DFT results

According to r²SCAN on r²SCAN+rVV10 geometries, reacted NF3 (split into N (on Co) and 3 × F (on Co)) on bare Co(0001) slab (coverage 1.19 per nm²) (remark: other products may be lower) has a work function after adsorption of 5.52 eV. According to r²SCAN ΔSCF, C on O's site next to interstitial H in monoclinic HfO2 (P21/c) (charge -1, on the O site with 4 Hf at 2.14 to 2.25 Å, atom: O with 4 Hf at 2.12 to 2.33 Å and 1 C at 2.65 Å, 2.6 Å from the defect) (remark: such values missed their lab check) has a ΔE$_{B}$(O 1s) relative to the same site in the perfect lattice of -0.46 eV, a ΔE$_{B}$(O 1s) relative to the perfect-crystal O site average of -0.22 eV, an O 1s BE shift due to initial-state effects, relative to the same lattice site in the pristine bulk of -0.38 eV and a final-state contribution to the O 1s core-level shift relative to the same site in the perfect crystal of -0.08 eV. At the optB88-vdW//rev-vdW-DF2 level, Al/Rh-terminated RhAl(110) with an adlayer of I atoms (1.01 nm² cell) (remark: not checked against measurements) shows an average formation energy per adsorbate with respect to I2 gas, 1.0 adsorbates/nm² of -1.97 eV, an average formation energy per adsorbate with respect to I2 gas, 2.0 adsorbates/nm² of -1.97 eV, an average formation energy per adsorbate with respect to I2 gas, 3.0 adsorbates/nm² of -1.99 eV, an average formation energy per adsorbate with respect to I2 gas, 4.0 adsorbates/nm² of -2.02 eV, an average formation energy per adsorbate with respect to I2 gas, 4.9 adsorbates/nm² of -1.83 eV and an average formation energy per adsorbate with respect to I2 gas, 5.9 adsorbates/nm² of -1.71 eV. According to r2SCAN, an H atom (neighbours Ga at 1.71 Å (which has 3 O); nearest O at 2.25 and 2.35 Å) with the most spin in its sphere at interstitial H (charge 0; as H on metal; nearest metals Ga at 1.7 Å, Ga at 2.7 Å, In at 2.9 Å, Ga at 3.0 Å and Ga at 3.1 Å) in a-In–Ga–Zn–O with cation ratio In:Ga:Zn = 1:2:1 (remark: a learned potential made the glass; this form is never the stable one in HSE06) has a s contribution to the local spin moment in the PAW sphere of 0.245 electrons. At the binary-encounter-Bethe (BEB) theory on Hartree-Fock orbitals with an ωB97M-V threshold level, gaseous MoO2Cl(NH2) (name: amidochlorodioxomolybdenum) (remark: not checked against measurements; Hartree-Fock's electronic state may differ from DFT's) shows a total electron-impact ionization cross section at 100 eV of 11.2 Å², a total electron-impact ionization cross section at 200 eV of 9.41 Å², a total electron-impact ionization cross section at 500 eV of 5.78 Å² and a total electron-impact ionization cross section at 1000 eV of 3.57 Å². At the LDA level, polar orthorhombic (Pca21) HfO2 with Gd on 6.25% of the cation sites, Ce on 3.12% of the cation sites and compensating vacancies on 1.56% of the O sites (stress-free, one quasi-random Hf29Gd2CeO63 cell) (remark: not checked against measurements) shows a unit-cell parameter a of 5.204 Å, a unit-cell edge b of 5.010 Å and a unit-cell dimension along the c axis of 5.043 Å. According to optB88-vdW//r²SCAN+rVV10, the reaction N-H* + MoCl5 → N-MoCl4* + HCl on α-cristobalite SiO$_{2}$(101) surface with 4.9 NH$_{2}$ groups per nm² (1.63 nm² cell) (remark: not checked against measurements; the slab has a lower form; the surface is metastable, as it has a lower form) has a net reaction energy with reactants and products at infinite separation of -0.48 eV and an energy of the separated products relative to the separated reactants, with surface annealing of -1.09 eV. According to PBEsol on r²SCAN geometries, a single interstitial Tl atom in a-SiO$_{2}$ (mean over cells' lowest sites) (remark: not checked against measurements; a learned potential made the glass) has a (0/1+) defect level above the top of the valence band of 4.84 eV. At the r²SCAN with spin–orbit coupling + Boltzmann transport with a constant relaxation time level, Chevrel-phase Mo$_{3}$S$_{4}$ (r2SCAN structure) (remark: the same calculation in r2SCAN missed its lab check on Hall coefficients for a constant mean free path; the mean Hall coefficient's sign depends on the scattering that is assumed) shows an ordinary Hall coefficient for B ∥ a and ω$_{cτ}$ ≪ 1 at 295 K (R$_{H}$ < 0 for electrons) of -2.52 ×10⁻¹⁰ m³/C, a normal Hall coefficient at 295 K in a weak magnetic field parallel to c (negative for n-type conduction) of 12.7 ×10⁻¹⁰ m³/C and a 295 K ordinary Hall coeff. (low field, avg. over directions, − for electrons, + for holes) of 2.55 ×10⁻¹⁰ m³/C. According to LDA, w-AlN:La with La at 8.33% of cation sites (stress-free, one quasi-random Al44La4N48 cell, uniform polarization reversal through the layered hexagonal structure) (remark: not checked against measurements) has a polarization reversal barrier of 230.0 meV per formula unit, an energy of the switched state relative to the initial state, with the dopant sites unchanged of 1.0 meV per formula unit and a half the switched polarization along c of 128.2 μC/cm2. According to r2SCAN, an O atom (bonded to 2 Ga and 1 Zn; 2.77 Å from the defect) at an O vacancy (charge +2; the missing O was bonded to 2 Ga and 1 Zn; nearest metals Ga at 1.8 Å, Zn at 2.0 Å, Ga at 2.7 Å, Zn at 3.0 Å and Zn at 3.5 Å) in a-In–Ga–Zn–O with cation ratio In:Ga:Zn = 1:3:6 (remark: not checked against measurements; a learned potential made the glass; includes a lasting rearrangement of the glass; without the cell's charged background, about 0.2 eV higher per unit of positive charge; with the core hole its sign may differ) has a ΔE$_{B}$(O 1s, initial state) with respect to the pristine-film O average of 0.42 eV and an O 1s BE shift (initial state only, same atom, defective minus pristine) of -0.03 eV. According to r²SCAN+rVV10, a surface Ti atom (bonded to H and 8 Si; level with the adsorbate-free surface's top heavy atom) beside intact adsorbed SiH2Cl2 on clean C54-TiSi$_{2}$(001) (coverage 0.64 per nm²) (remark: the thin slab distorts; the surface is metastable, as it has a lower form; at best metastable, as a reacted form is lower) has a titanium–hydrogen bond length of 1.98 Å, a minimum Ti–Si bond length of 2.55 Å and a distance from Ti to its farthest bonded Si neighbor of 2.89 Å. At the PBEsol level, a 3-atom Ru cluster on bare Ge(100), with buckled dimers (p(2×2)) (lowest form found, including any reaction with the surface) (remark: the same calculation in r2SCAN+rVV10 missed its lab check; may include a change of the surface itself; an atom lies within the surface; it reacts with the surface, and a lower structure may well be missing) shows a formation energy per atom relative to the bulk metal of 0.48 eV and a binding energy per atom relative to free atoms (positive = bound) of 7.29 eV. At the r²SCAN+rVV10 level, w-Al$_{0.704}$Sc$_{0.296}$N with a 180° domain wall on (21-30) (an IDB* with a kink every 2½ cells, whose step moves those kinks, one random arrangement of 216 sites) shows a mean Al bond length inside a domain of 1.910 Å, a mean Sc bond length inside a domain of 2.070 Å, an avg. Al bond length, DW region of 1.910 Å and an avg. Sc bond length, DW region of 2.061 Å. At the transition-state theory on rev-vdW-DF2//r²SCAN+rVV10 (no better than guessing on published processes) level, the initial uptake of bis(cyclopentadienyl)ruthenium after the inhibitor trimethoxy(propyl)silane (100 Pa; a layer with a one-molecule gap in each cell wherever it stays) on uncovered TiN(100) compared with amorphous SiO$_{2}$ having an OH density of 4.1 nm⁻² (precursor at 10 Pa) (remark: this method missed its lab check on sticking probabilities; first steps on ideal surfaces, not a film's selectivity; one patch of a glass that a learned potential made; the limits are for a further step that takes 1 s or no time; the slab has a lower form; this approach missed its lab check on selectivity; uptake on TiN(100) may be too high) shows a lower limit of log10 of the uptake rate on TiN(100) over that on SiO$_{2}$ at 150 °C of 5.2, a lower limit of log10 of the uptake rate on TiN(100) over that on SiO$_{2}$ at 250 °C of 3.4, a lower limit of log10 of the uptake rate on TiN(100) over that on SiO$_{2}$ at 350 °C of 2.3, an upper bound of the log10 uptake-rate ratio of TiN(100) to SiO$_{2}$ at 150 °C of 10.3, an upper bound of the log10 uptake-rate ratio of TiN(100) to SiO$_{2}$ at 250 °C of 7.5 and an upper bound of the log10 uptake-rate ratio of TiN(100) to SiO$_{2}$ at 350 °C of 5.7. At the r²SCAN-D4/SMD//B3LYP-D4 with no outer waters level, the aqueous conversion of [Fe(C3H2O4)(H2O)4]⁺ (octahedral, sextet, ligand bound by 2 carboxyl O) to [Fe(C3H3O4)(OH)(H2O)3]⁺ (octahedral, sextet, ligand bound by 2 carboxyl O, protonated at carboxyl O) (balanced by liquid water; ligand, in any protonation state: malonate) (remark: not checked against measurements) shows a change in standard Gibbs free energy at 25 °C of 19.1 kJ mol⁻¹.